crystal  space group  theory  ΔH_f [eV per atom]
orthorhombic Ni5Pd6Cu  Immm, #71  r²SCAN  0.02
Ti4CoCu  P4/mmm  r²SCAN  -0.18
SrGaOsO5  C2/c  r²SCAN  -2.03
cubic CsAg3VS4  P-43m, #215  r2SCAN+rVV10  -0.63
rhombohedral Tl4Ce3NpS8  R-3m, #166  r2SCAN+rVV10  -1.63
AgPt2Se4  P2/m  r²SCAN  -0.37
Cu4As  I4/m  r²SCAN  0.06
monoclinic Ca2MnNbO6  P2_1/c, #14  r2SCAN+U  -3.01
orthorhombic Dy3FeO6  Cmc2_1, #36  r2SCAN+U  -3.44
tetragonal Mg2CoGa8  P4/mmm, #123  r²SCAN  -0.08
orthorhombic HfTa3Nb  Cmcm, #63  r²SCAN  0.07
tetragonal GdSbSe  P4/nmm, #129  r2SCAN+rVV10  -1.57
Mg2ZrZn  P4mm  r²SCAN  -0.12
tetragonal Ba2LaNb5O15  P4/mbm, #127  r²SCAN  -3.16
LiTlFeCl5  C2/c  r2SCAN+U+rVV10  -1.31
orthorhombic Y5ScAu6  Immm, #71  r²SCAN  -0.90
K2LiInBi2  Ibam  r2SCAN+rVV10  -0.55
tetragonal ThNi2Ge2  I4/mmm, #139  r²SCAN  -0.72
monoclinic NpSnBr5  P2_1/m, #11  r2SCAN+rVV10  -1.42
SrAg6Zn2  P4/mmm  r²SCAN  -0.11
tetragonal Cs4KCr3Cl12  I4/mmm, #139  r2SCAN+U+rVV10  -1.89
KFe(HPO3)2  P63mc  r2SCAN+U  -1.92
triclinic Rb7GdFe6O2(PO4)8  P-1, #2  r2SCAN+U  -2.44
orthorhombic Zr2TiIn3  Cmmm, #65  r²SCAN  -0.39
orthorhombic RbLuCuS3  Cmcm, #63  r²SCAN  -1.46
monoclinic Ba3Ge2As4  C2/c, #15  r2SCAN+rVV10  -0.96
monoclinic SrMnTaO5  C2/c, #15  r2SCAN+U  -2.89
orthorhombic MoRh2Ir  Cmcm, #63  r²SCAN  -0.30
triclinic C16H26Cu2N4O12  P-1, #2  r2SCAN+rVV10  -0.49
cubic LiScPtAl  F-43m, #216  r²SCAN  -0.94
K2PbBeBr6  R3  r2SCAN+rVV10  -1.38
tetragonal Rb2TlTaS4  I-4, #82  r2SCAN+rVV10  -1.18